Computed values

* cubic In2O3, Br(O) defect, charge +1, atom: In with 5 O at 2.06 to 2.22 Å and 1 Br at 2.57 Å, 2.6 Å from the defect: r2SCAN ΔSCF (remark: such values missed their lab check, which had only other elements) In 3d XPS chemical shift vs. the equivalent site in the defect-free crystal 0.74 eV, In 3d binding energy minus its site-averaged value in the defect-free lattice 0.70 eV, initial-state term of ΔE_B(In 3d) (defective minus perfect crystal, same site) 0.85 eV, core-hole screening component of the indium 3d XPS chemical shift vs. the same crystallographic site in the defect-free crystal -0.11 eV
* amorphous-phase InGaZnO4, In atom (with a share of the trapped electrons; neighbours O at 2.10, 2.18 and 2.20 Å; nearest metal Zn at 2.66 Å; 2.08 Å from the defect) at an O vacancy (charge 0; the missing O was bonded to 2 Ga and 1 Zn; nearest metals In at 2.1 Å, Zn at 2.1 Å, Ga at 2.2 Å, Ga at 2.9 Å and In at 3.2 Å): r2SCAN ΔSCF (remark: not checked against measurements; a learned potential made the glass) In 3d core-level binding energy shift relative to the In average in the defect-free film -0.70 eV